[HSEsol] monoclinic GaB₃N₂P₂ [Cm, No. 8]: average DOS within approximately ±0.4 eV of the Fermi level = 0.094 states/eV per atom
[DFT-r2SCAN] monoclinic LiMgSc₈Ag₂Zn₄ [P2/m, No. 10]: formation energy = -0.3 eV per atom
[DFT-HSE06] monoclinic InGa₇PSb₇ [Cm, No. 8], neutral Sb vacancy (VSb) (site 1 of 7), cell size N_atoms = 32: calculated HOMO-LUMO energy gap ΔE_HL = 0.000 eV
[DFT (LDA)] stannite Cu₂CdSiTe₄, Hg replacing Cd (HgCd), site fraction 1/4: calculated widest DOS gap near the Fermi level E_F = 0.234 eV, calculated HOMO-LUMO energy gap ΔE_HL = 0.234 eV